Y₂ZnNiSe₅ (space group Cmc2₁) / r2SCAN+rVV10 / largest site-resolved magnetic moment: 1.38 μB / magnetisation μ0M: 0.00 T / E(lowest non-FM order) − E(FM): -18 meV per magnetic atom